{"formula": "GeSe", "case": "sheet", "xc": "GLLB-SC", "calculated band gap [eV]": 1.50}